| crystal | space group | theory | remark | result |
|---|---|---|---|---|
| TiSi3C4 | P3m1 | GFN1-xTB (tight binding) | - | hole mass (harmonic mean over directions) 1.247 m_e; shear modulus (Hill average) 91.35 GPa; Young's modulus (Hill average) 236.1 GPa; elastic constant C11 359.2 GPa; elastic constant C12 130.7 GPa |
| Mg$_{6}$GeO$_{8}$ | #225 | mBJ | doubtful | hole mass (harmonic mean over directions) 1.570 m_e |
| SnCd$_{3}$Te$_{4}$ | #121 | DFT (PBEsol) | - | hole mass (harmonic mean over directions) 0.587 m_e |
| PbLa$_{2}$TiO$_{6}$ | #148 | DFT (r2SCAN) | doubtful | hole mass (harmonic mean over directions) 0.830 m_e |